1. O at an interstitial site in amorphous In-Ga-Zn oxide (In:Ga:Zn = 3:2:1 at. ratio), charge -2, as an oxide ion, with O bonded to Ga at 2.01 Å, In at 2.06 Å, In at 2.11 Å, Zn at 2.25 Å: r2SCAN (remark: a learned potential made the glass) largest harmonic vibrational wavenumber with only the defect atoms free to move 609 cm⁻¹, atoms-in-molecules (AIM) charge on that oxygen atom -1.29 e
2. substitutional F on the O site in amorphous In-Zn-O (In:Zn = 5:1), charge -1, as a fluoride ion, with two electrons trapped near it, with F bonded to Zn at 2.08 Å, In at 2.15 Å: r2SCAN (remark: a learned potential made the glass; the ion has left its site, so it's more like an interstitial near a neutral vacancy; in a larger cell the conduction band may take its electrons) largest harmonic vibrational wavenumber with only the defect atoms free to move 340 cm⁻¹, atoms-in-molecules (AIM) charge on that fluorine atom -0.81 e
3. single F-for-O substitution in an amorphous InGaZnO₄ model obtained by cooling at 3 K ps⁻¹, charge -1, as a fluoride ion, with two electrons trapped near it, with F bonded to In at 2.08 Å, In at 2.26 Å: r2SCAN (remark: a learned potential made the glass; in a larger cell the conduction band may take its electrons; the ion has left its site, so it's more like an interstitial near a neutral vacancy) largest harmonic vibrational wavenumber with only the defect atoms free to move 427 cm⁻¹, atoms-in-molecules (AIM) charge on that fluorine atom -0.80 e
4. substitutional F at the O site in a-InGaZnO with In:Ga:Zn = 2:3:1, charge -1, as a fluoride ion, with two electrons trapped near it, with F bonded to Ga at 1.89 Å, In at 2.21 Å: r2SCAN (remark: a learned potential made the glass; in a larger cell the conduction band may take its electrons) largest harmonic vibrational wavenumber with only the defect atoms free to move 445 cm⁻¹, atoms-in-molecules (AIM) charge on that fluorine atom -0.80 e
5. N on O's site in amorphous In-Ga-Zn oxide (In:Ga:Zn = 3:1:2), charge -1, as a nitride ion, with N bonded to In at 2.06 Å, In at 2.11 Å, In at 2.13 Å, In at 2.22 Å: r2SCAN (remark: a learned potential made the glass) largest harmonic vibrational wavenumber with only the defect atoms free to move 700 cm⁻¹, atoms-in-molecules (AIM) charge on that nitrogen atom -1.51 e
6. interstitial O in amorphous In-Ga oxide (In:Ga = 2:1), charge -2, as an oxide ion, with O bonded to Ga at 1.83 Å, In at 2.08 Å, In at 2.13 Å: r2SCAN (remark: a learned potential made the glass) largest harmonic vibrational wavenumber with only the defect atoms free to move 714 cm⁻¹, atoms-in-molecules (AIM) charge on that oxygen atom -1.31 e
7. Cl on O's site in amorphous In-Ga oxide (In:Ga = 1:5), charge +1, as a chloride ion, with Cl bonded to Ga at 2.48 Å, In at 2.51 Å: r2SCAN (remark: a learned potential made the glass) largest harmonic vibrational wavenumber with only the defect atoms free to move 250 cm⁻¹, atoms-in-molecules (AIM) charge on that chlorine atom -0.65 e
8. Cl on O's site in amorphous Ga-Zn oxide (Ga:Zn = 1:2), charge -1, as a chloride ion, with two electrons trapped near it, with Cl bonded to Zn at 2.29 Å, Zn at 2.60 Å, Zn at 2.80 Å: r2SCAN (remark: a learned potential made the glass; the ion has left its site, so it's more like an interstitial near a neutral vacancy) largest harmonic vibrational wavenumber with only the defect atoms free to move 278 cm⁻¹, atoms-in-molecules (AIM) charge on that chlorine atom -0.69 e
9. substitutional Cl on the O site in amorphous In-Ga-O (In:Ga = 1:2), charge +1, as a chloride ion, with Cl bonded to Ga at 2.41 Å, In at 2.45 Å, In at 2.87 Å: r2SCAN (remark: a learned potential made the glass) largest harmonic vibrational wavenumber with only the defect atoms free to move 290 cm⁻¹, atoms-in-molecules (AIM) charge on that chlorine atom -0.63 e
10. substitutional Cl at the O site in a-InGaZnO with In:Ga:Zn = 2:1:1, charge -1, as a chloride ion, with two electrons trapped near it, with Cl bonded to Ga at 2.52 Å, Zn at 2.52 Å, In at 2.57 Å: r2SCAN (remark: a learned potential made the glass) largest harmonic vibrational wavenumber with only the defect atoms free to move 225 cm⁻¹, atoms-in-molecules (AIM) charge on that chlorine atom -0.66 e
11. N on O's site in amorphous In-Ga-Zn oxide (In:Ga:Zn = 1:2:1), charge -1, as a nitride ion, with N bonded to Ga at 1.89 Å, Zn at 1.97 Å, Zn at 2.04 Å, In at 2.17 Å: r2SCAN (remark: a learned potential made the glass) largest harmonic vibrational wavenumber with only the defect atoms free to move 720 cm⁻¹, atoms-in-molecules (AIM) charge on that nitrogen atom -1.59 e
12. F at an interstitial site in amorphous In-Ga-Zn oxide (In:Ga:Zn = 2:2:1 at. ratio), charge state -1, F⁻ ion bound to Zn (1.99 Å), In (2.20 Å) and In (2.41 Å): r2SCAN (remark: a learned potential made the glass) largest harmonic vibrational wavenumber with only the defect atoms free to move 387 cm⁻¹, atoms-in-molecules (AIM) charge on that fluorine atom -0.80 e
13. one added water molecule (whole or as two hydroxyls) in amorphous Ga-Zn oxide (Ga:Zn = 1:5), charge 0, as two hydroxyls, with O bonded to Ga at 1.89 Å, Zn at 1.98 Å, and O bonded to Zn at 1.95 Å, Zn at 2.02 Å, Zn at 2.11 Å: r2SCAN (remark: a learned potential made the glass) largest harmonic vibrational wavenumber with only the defect atoms free to move 3744 cm⁻¹, avg. Bader charge per atom of that O -1.27 e
14. O_i in a-Ga₂O₃, charge -2, as an oxide ion, with O bonded to Ga at 1.78 Å, Ga at 1.79 Å: r2SCAN (remark: a learned potential made the glass) largest harmonic vibrational wavenumber with only the defect atoms free to move 801 cm⁻¹, atoms-in-molecules (AIM) charge on that oxygen atom -1.32 e
15. interstitial Cl in amorphous In-Ga-O with an In/Ga atomic ratio of 3/1, charge -1, as a chloride ion, with Cl bonded to In at 2.59 Å, In at 2.61 Å, In at 2.69 Å, In at 2.95 Å: r2SCAN (remark: a learned potential made the glass) largest harmonic vibrational wavenumber with only the defect atoms free to move 258 cm⁻¹, atoms-in-molecules (AIM) charge on that chlorine atom -0.69 e
16. F at an interstitial site in amorphous In-Ga-Zn oxide (In:Ga:Zn = 1:3:6 at. ratio), charge state -1, fluoride ion, F–Zn bond lengths 2.06, 2.10 and 2.23 Å: r2SCAN (remark: a learned potential made the glass) largest harmonic vibrational wavenumber with only the defect atoms free to move 357 cm⁻¹, atoms-in-molecules (AIM) charge on that fluorine atom -0.81 e
17. F at an interstitial site in amorphous In-Ga-Zn oxide (In:Ga:Zn = 10:1:1 at. ratio), charge: -1, species: fluoride, F neighbors: In 2.14 Å, In 2.17 Å: r2SCAN (remark: a learned potential made the glass) largest harmonic vibrational wavenumber with only the defect atoms free to move 367 cm⁻¹, atoms-in-molecules (AIM) charge on that fluorine atom -0.79 e
18. O at an interstitial site in amorphous In-Ga-Zn oxide (In:Ga:Zn = 3:1:1 at. ratio), charge -2, as an oxide ion, with O bonded to Ga at 1.88 Å, Ga at 1.91 Å, In at 2.06 Å: r2SCAN (remark: a learned potential made the glass) largest harmonic vibrational wavenumber with only the defect atoms free to move 674 cm⁻¹, atoms-in-molecules (AIM) charge on that oxygen atom -1.33 e
19. interstitial F in amorphous In-Ga-Zn oxide (In:Ga:Zn = 4:2:3), charge -1, as a fluoride ion, with F bonded to In at 2.25 Å, In at 2.31 Å, In at 2.47 Å: r2SCAN (remark: a learned potential made the glass) largest harmonic vibrational wavenumber with only the defect atoms free to move 338 cm⁻¹, atoms-in-molecules (AIM) charge on that fluorine atom -0.81 e
20. F at an interstitial site in amorphous In-Ga-Zn oxide (In:Ga:Zn = 1:3:2 at. ratio), net charge -1, twofold-coordinated fluoride, Zn–F = 1.96 Å, Ga–F = 1.98 Å: r2SCAN (remark: a learned potential made the glass) largest harmonic vibrational wavenumber with only the defect atoms free to move 459 cm⁻¹, atoms-in-molecules (AIM) charge on that fluorine atom -0.81 e
21. F on O's site in amorphous Ga-Zn oxide (Ga:Zn = 5:1), charge +1, as a fluoride ion, with F bonded to Ga at 1.91 Å, Ga at 1.96 Å: r2SCAN (remark: a learned potential made the glass) largest harmonic vibrational wavenumber with only the defect atoms free to move 456 cm⁻¹, atoms-in-molecules (AIM) charge on that fluorine atom -0.80 e
22. substitutional F at the O site in a-InGaZnO with In:Ga:Zn = 5:1:6, charge +1, as a fluoride ion, with F bonded to Zn at 2.07 Å, In at 2.15 Å, Zn at 2.17 Å: r2SCAN (remark: a learned potential made the glass) largest harmonic vibrational wavenumber with only the defect atoms free to move 358 cm⁻¹, atoms-in-molecules (AIM) charge on that fluorine atom -0.79 e
23. interstitial O in amorphous In-Zn oxide (In:Zn = 2:1), charge -2, as an oxide ion, with O bonded to Zn at 1.94 Å, Zn at 2.00 Å, In at 2.12 Å, In at 2.26 Å: r2SCAN (remark: a learned potential made the glass) largest harmonic vibrational wavenumber with only the defect atoms free to move 583 cm⁻¹, atoms-in-molecules (AIM) charge on that oxygen atom -1.30 e
24. substitutional Cl on the O site in amorphous In-Zn-O (In:Zn = 1:3), charge +1, as a chloride ion, with Cl bonded to Zn at 2.32 Å, Zn at 2.45 Å, Zn at 2.54 Å: r2SCAN (remark: a learned potential made the glass) largest harmonic vibrational wavenumber with only the defect atoms free to move 251 cm⁻¹, atoms-in-molecules (AIM) charge on that chlorine atom -0.66 e
25. single water molecule introduced into a-In₂O₃ (remaining whole or reacting to form two -OH groups), charge 0, as two hydroxyls, with O bonded to In at 2.18 Å, In at 2.22 Å, In at 2.27 Å, and O bonded to In at 2.19 Å, In at 2.20 Å, In at 2.35 Å: r2SCAN (remark: a learned potential made the glass) largest harmonic vibrational wavenumber with only the defect atoms free to move 3701 cm⁻¹, avg. Bader charge per atom of that O -1.25 e
26. substitutional N at the O site in a-InGaZnO with In:Ga:Zn = 2:1:3, charge -1, as a nitride ion, with N bonded to Zn at 1.91 Å, Zn at 1.93 Å, In at 2.03 Å, In at 2.15 Å: r2SCAN (remark: a learned potential made the glass) largest harmonic vibrational wavenumber with only the defect atoms free to move 713 cm⁻¹, atoms-in-molecules (AIM) charge on that nitrogen atom -1.52 e
27. F at an interstitial site in amorphous In-Ga-Zn oxide (In:Ga:Zn = 1:1:2 at. ratio), charge: -1, species: fluoride, F neighbors: In 2.14 Å, In 2.17 Å: r2SCAN (remark: a learned potential made the glass) largest harmonic vibrational wavenumber with only the defect atoms free to move 381 cm⁻¹, atoms-in-molecules (AIM) charge on that fluorine atom -0.79 e